Calculated properties

monoclinic KLiNb₂O₆ (C2), +1.6% biaxial strain in the (001) plane
functional: DFT (r2SCAN)
mean atomic volume: 14 A^3/atom

orthorhombic Hg₃Cd₃STe₅ (Pmmm), at 3 GPa
functional: DFT-PBE
mean atomic volume: 26 A^3/atom